A neutral Y interstitial in Y3Zr3TaN8 in R-3m (60-atom cell, from the pure elements) was studied in GGA-PBEsol (remark: doubtful), where its ΔEf equals -3.90 eV.